[GGA-PBE] TiSnPb₂O₆ (Pmm2, orthorhombic) (remark: without LO-TO splitting): highest phonon wavenumber at q = 0 (without LO–TO splitting) = 771 cm⁻¹